Simulation summary

| Compound | Space group | Case | Theory | Remark | ΔE_sub [eV] |
|---|---|---|---|---|---|
| hexagonal MgLa3Bi5 | P6_3/mcm, no. 193 | Cd(Bi) defect (8-fold site), site fraction 1/20 | LDA | doubtful: it includes the strain energy of another functional's geometry | 0.5 |
| cubic Ba4CaNb3O12 | Im-3m, no. 229 | Zr(Nb) defect, site fraction 1/6 | r2SCAN-L | doubtful: it includes the strain energy of another functional's geometry | -2.2 |